Calculated properties

Crystal & Symmetry & Theory & Remark & B/G & Compressional wave velocity [km s⁻¹] & Transverse sound velocity [km s⁻¹] & Debye velocity [km s⁻¹] & Characteristic Debye temperature Θ [K] & κph,min [W/m·K] \\
\hline
Sr3Pt4Al4 & I-43m & DFT-r2SCAN & metallic, and in good metals electrons carry most of the heat & 3.63 & 3.78 & 1.70 & 1.92 & 203 & 0.51 \\